Simulation summary

| crystal | space group | system | method | result |
|---|---|---|---|---|
| tetragonal SrLaRu$_{2}$Ge$_{2}$ | P4mm | neutral missing ruthenium atom, 24-atom host supercell | r²SCAN+SOC | density of states N(E) averaged over approximately E$_{F}$ ± 0.4 eV 0.642 states/eV per atom |
| VO2 | C2/m | - | LAK | density of states N(E) averaged over approximately E$_{F}$ ± 0.4 eV 0.356 states/eV per atom; spin polarization near E$_{F}$ 99.92 %; maximum site-projected spin moment 1.436 μ_B |
| tetragonal Hf$_{2}$FeIr | P4/mmm | - | DFT-PBEsol | density of states N(E) averaged over approximately E$_{F}$ ± 0.4 eV 0.616 states/eV per atom; spin polarization near E$_{F}$ 32.99 %; maximum site-projected spin moment 1.044 μ_B |
| Ba5Bi3 | P63/mcm | - | DFT-PBEsol | density of states N(E) averaged over approximately E$_{F}$ ± 0.4 eV 0.533 states/eV per atom |